La₃NiAl₃Sn₂ (space group P6̄2m), 119Sn Mössbauer resonance; r²SCAN; isomer shift against CaSnO3 or SnO2 (Sn): 1.98 mm/s; quadrupole splitting (Sn): 1.74 mm/s; field gradient Vzz (Sn): -20.9 ×10²¹ V/m²; field gradient's asymmetry (Sn): 0.00
Li2Cr2TiS6 (space group C2/m); r²SCAN; electron mass (along b): 2.3 m_e; electron mass (at 4° from the normal to the bc plane): 2.8 m_e; electron mass (at 4° from c): 6.6 m_e
AgAsF₆ (space group Fm3̄m); HSE06; calculated least direct gap: 4.07 eV; calculated band gap with spin-orbit coupling: 3.98 eV
YIr₂Ga₂ (space group I4/mmm); r²SCAN; colour CIELAB (L*): 77; colour CIELAB (a*): -3; colour CIELAB (b*): 6; colour CIELAB (C*): 7